Calculations on a Ga atom (bonded to 5 O; 3.25 Å from the defect) at an O vacancy holding two H (charge 0; as two H on metals; the missing O was bonded to 3 Ga; nearest metals Ga at 1.9 Å, Ga at 2.3 Å, Ga at 2.7 Å, Ga at 3.0 Å and Ga at 3.3 Å) in indium gallium oxide (amorphous, 1 In per 2 Ga) with r2SCAN meta-GGA (remark: such values missed their lab check; a learned potential made the glass; includes a lasting rearrangement of the glass) yield a nuclear quadrupole coupling constant C_Q of ⁷¹Ga of 11.3 MHz and a quadrupole asymmetry parameter η of 0.48. Calculations on a Ga atom (bonded to 4 O; 2.88 Å from the defect) at interstitial H (charge -1; as H on metal; nearest metals Zn at 1.6 Å, Ga at 2.9 Å, Zn at 3.0 Å, Zn at 3.2 Å and Ga at 3.4 Å) in gallium zinc oxide (amorphous, 1 Ga per 2 Zn) with r2SCAN meta-GGA (remark: such values missed their lab check; a learned potential made the glass; usually not the lowest form at this charge) yield a nuclear quadrupole coupling constant C_Q of ⁷¹Ga of 17.3 MHz and a quadrupole asymmetry parameter η of 0.67. Calculations on a Ga atom (bonded to 4 O at 1.82 to 1.87 Å) (the higher in coupling of 2 such) in amorphous Ga-Zn oxide (Ga:Zn = 5:1) (defect-free, quenched sample 7) with HSE06 on r2SCAN geometries (remark: such values missed their lab check; a learned potential made the glass) yield a nuclear quadrupole coupling constant C_Q of ⁷¹Ga of 19.3 MHz. With r2SCAN meta-GGA, we obtain for a Ga atom (bonded to 4 O; 3.95 Å from the defect) at an O vacancy (charge +2; the missing O was bonded to 2 Ga and 1 Zn; nearest metals Ga at 2.3 Å, Zn at 2.4 Å, Ga at 2.6 Å, Ga at 3.5 Å and Ga at 3.6 Å) in amorphous In-Ga-Zn oxide (In:Ga:Zn = 1:4:1) (remark: such values missed their lab check; a learned potential made the glass) a nuclear quadrupole coupling constant C_Q of ⁷¹Ga of -21.2 MHz and a quadrupole asymmetry parameter η of 0.52. With r2SCAN meta-GGA, we obtain for a Ga atom (bonded to 5 O at 1.87 to 2.15 Å) in amorphous InGaZnO_x (In/Ga/Zn molar ratio 3/2/1) (sample 6, generated by quenching, no defect introduced) (remark: such values missed their lab check; a learned potential made the glass) a nuclear quadrupole coupling constant C_Q of ⁷¹Ga of -11.9 MHz and a quadrupole asymmetry parameter η of 0.44. Calculations on a Ga atom (bonded to 5 O; 3.89 Å from the defect) at an O vacancy (charge 0; the missing O was bonded to 3 Ga; nearest metals Ga at 1.4 Å, Ga at 1.5 Å, Ga at 2.8 Å, Ga at 3.2 Å and Ga at 3.3 Å) in amorphous Ga₂O₃ (a-Ga₂O₃) with HSE06 on r2SCAN geometries (remark: such values missed their lab check; a learned potential made the glass) yield a nuclear quadrupole coupling constant C_Q of ⁷¹Ga of -7.3 MHz. Calculations on a Ga atom (bonded to 4 O; 3.75 Å from the defect) at interstitial H (charge -1; as a hydroxyl; nearest metals Zn at 2.3 Å, Zn at 2.4 Å, Zn at 2.6 Å, Ga at 2.8 Å and Ga at 3.5 Å) in amorphous InGaZnO_x (In/Ga/Zn molar ratio 1/2/1) with LAK on r2SCAN geometries (remark: such values missed their lab check; a learned potential made the glass; metals trap two of the electrons, and in HSE06 such forms are almost never as stable as charge +1; includes a lasting rearrangement of the glass) yield a nuclear quadrupole coupling constant C_Q of ⁷¹Ga of 15.6 MHz. With r2SCAN meta-GGA, we obtain for a Ga atom (bonded to 4 O at 1.81 to 1.89 Å) in indium gallium oxide (amorphous, 1 In per 5 Ga) (sample 6, generated by quenching, no defect introduced) (remark: such values missed their lab check; a learned potential made the glass) a nuclear quadrupole coupling constant C_Q of ⁷¹Ga of -15.8 MHz and a quadrupole asymmetry parameter η of 0.34.